Formula & Space group & Theory & Remark & Result \\
\hline
Y2In2SeS5 & Cm & r2SCAN+D3(BJ)-ATM & - & E_f -1.57 eV per atom \\
WMoPt2 & Pmm2 & PET-OMAD-S (machine-learned potential) & without LO-TO splitting & maximum zone-center phonon frequency (no LO-TO splitting) 213 cm-1 \\
C11b HfPd2 & - & MACE-MPA-0 (machine-learned potential) & - & E_f -0.82 eV per atom \\
RbLi2Sb & R-3m & mBEEF & - & hole effective mass (harmonic mean over directions) 0.370 mₑ \\